Calculated properties

HSE06 on r²SCAN geometries predicts that an O atom (bonded to 2 In and 2 Zn; 3.60 Å from the defect) at interstitial H (charge +1; as a hydroxyl; nearest metals Zn at 2.3 Å, Zn at 2.4 Å, In at 2.5 Å, Zn at 2.5 Å and Zn at 2.6 Å) in amorphous indium zinc oxide with an atomic In:Zn ratio of 1:2 (remark: such values missed their lab check; a learned potential made the glass) has a ¹⁷O QCC (C_Q) of 2.67 MHz. LAK on r²SCAN geometries gives an O atom (bonded to 3 In and 1 Ga; 3.84 Å from the defect) at interstitial H (charge -1; as a hydroxyl; nearest metals Ga at 2.4 Å, In at 2.7 Å, Ga at 2.8 Å, Ga at 3.1 Å and Ga at 3.2 Å) in amorphous indium gallium oxide with an atomic In:Ga ratio of 1:2 (remark: such values missed their lab check; a learned potential made the glass; metals trap two of the electrons, and in HSE06 such forms are almost never as stable as charge +1; includes a lasting rearrangement of the glass) a ¹⁷O QCC (C_Q) of 3.09 MHz. HSE06 on r²SCAN geometries gives an O atom (bonded to 3 Ga; 2.82 Å from the defect) at an O vacancy (charge 0; the missing O was bonded to 1 In and 2 Ga; nearest metals In at 1.2 Å, Ga at 1.6 Å, Ga at 3.2 Å, Ga at 3.3 Å and Ga at 3.4 Å) in amorphous In-Ga-Zn oxide (In:Ga:Zn = 1:4:1) (remark: such values missed their lab check; a learned potential made the glass; includes a lasting rearrangement of the glass) a ¹⁷O QCC (C_Q) of 5.94 MHz. r2SCAN predicts that an O atom (bonded to 3 In and 1 Ga; 3.28 Å from the defect) at an O vacancy (charge +2; the missing O was bonded to 2 In and 1 Ga; nearest metals In at 2.3 Å, Ga at 2.6 Å, In at 2.8 Å, Zn at 3.0 Å and In at 3.8 Å) in amorphous 4:1:1 indium-gallium-zinc oxide (remark: such values missed their lab check; a learned potential made the glass) has a ¹⁷O QCC (C_Q) of 2.90 MHz and an asymmetry parameter of the nuclear quadrupole interaction of 0.53.